r²SCAN predicts that thorium nitride fluoride [R3̄m] has a ρ of 9.34 g/cm^3, an E_hull (compound itself excluded from the hull) of -122 meV/atom and a cohesive energy of 6.98 eV per atom.